DFT results

compound, system, theory, remark, "energy of the deepest well located, relative to the separated reactants [eV]"
5-coordinate surface site on α-AlF3(01-12), "ligand transfer F* + SiCl(CH3)3 → Cl* + SiF(CH3)3, which hands Cl to a top Al atom (originally bonded to 5 F), 1.92 nm² surface cell", rev-vdW-DF2//r2SCAN+rVV10, not checked against measurements, -1.61